formula & space group & functional & remark & energy of mixing from Pb2GeBr6 and Sn2GeBr6 in the P-31m structure [meV/atom] \\
\hline
SnPbGeBr6 & P312 & HSE06 & doubtful: it includes the strain energy of another functional's geometry & -0.184 \\